[PBEsol] tetragonal Ac1 Bi2 Cu1 in P4/nmm, no. 129: magnetization M = 0.00 μB/atom
[r²SCAN+rVV10] orthorhombic H2 I1 Sc1 in Cmc2_1, no. 36: magnetization M = 0.00 μB/atom
[r²SCAN+rVV10] tetragonal Cs2 I5 Li1 Pd1 in P4/mmm, no. 123: magnetization M = 0.00 μB/atom
[r²SCAN+D4] monoclinic Cu1 H1 S1 in P2/c, no. 13: magnetization M = 0.00 μB/atom